Simulation summary

MgPd2Ga (Fm-3m), (110) surface, 8.7 Å film by r²SCAN-L (remark: doubtful: it includes the strain energy of another functional's geometry) => surface energy per unit area 1.00 J/m2
cubic titanium trialuminide, (1 1 1) surface plane, 6.8 Å film by HSE06 hybrid DFT (remark: doubtful: it includes the strain energy of another functional's geometry) => surface energy per unit area 1.11 J/m2
Fe₂Si (diiron silicide) (#164), (11-20) surface plane, 5.8 Å film by r2SCAN meta-GGA (remark: doubtful: it includes the strain energy of another functional's geometry) => surface energy per unit area 1.97 J/m2
D011 nickel trialuminide, (0 0 1) surface plane, 12.0 Å film by MEAM (force field) => surface energy per unit area 0.88 J/m2
WIr (#123), (1 1 0) surface plane, 9.7 Å film by WC (remark: doubtful: it includes the strain energy of another functional's geometry) => surface energy per unit area 3.95 J/m2
SiO₂ (silicon(IV) oxide) (#155), (10-10) surface plane, 4.6 Å film by revTPSS => surface energy per unit area 1.09 J/m2 [experiment: SiO2 (quartz, P3121): surface energy = 1.03 J/m² (single crystal, (10-10) face, fracture surface energy, may include dissipation, double cantilever beam cleavage)]
PtSTe (P21/m), (010) surface, 13.6 Å film by vdW-DF2 (remark: doubtful: it includes the strain energy of another functional's geometry) => surface energy per unit area 0.75 J/m2
Sc4Pd2AuIn (R-3m), (11-20) surface, 11.8 Å film by r2SCAN meta-GGA => surface energy per unit area 1.17 J/m2
RhIn₂ (#225), (1 1 1) surface plane, 10.9 Å film by optB88-vdW (remark: doubtful: it includes the strain energy of another functional's geometry) => surface energy per unit area 0.90 J/m2
HfZrSbAs (#187), (11-20) surface plane, 7.7 Å film by HSE06 hybrid DFT (remark: doubtful: it includes the strain energy of another functional's geometry) => surface energy per unit area 1.48 J/m2
YAuO (#129), (1 0 0) surface plane, 9.5 Å film by DFT (PBEsol) => surface energy per unit area 1.07 J/m2
GaAlBAs₃ (#44), (1 0 0) surface plane, 5.6 Å film by r2SCAN meta-GGA => surface energy per unit area 0.86 J/m2